First-principles data

crystal, symmetry, theory, shear modulus (VRH average) [GPa], Young's modulus (Voigt–Reuss–Hill average) [GPa], ν_VRH, Vickers hardness (empirical model) [GPa], aggregate compressional wave velocity V_P [km s⁻¹], transverse acoustic velocity v_T in polycrystalline form [km s⁻¹]
orthorhombic ordered In0.2Ga0.8As0.6Sb0.4, Imm2, MACE-MPA-0 (machine-learned potential), 25.38, 65.37, 0.287, 3.833, 4.028, 2.200